Calculated properties

Crystal, System, Theory, Remark, Defect level (+5/+4) above EV of a-InGaZnO4 [eV]
N on O's site near the interface of amorphous SiO2 on amorphous InGaZnO4, 3.0 Å into the amorphous InGaZnO4 from interface 1, r2SCAN, one site in one model; one charge is only metastable; the glass itself may hold the carrier; includes a wider rearrangement of the stack; an unsure charge correction; the same calculation in HSE06 missed its lab check, 2.32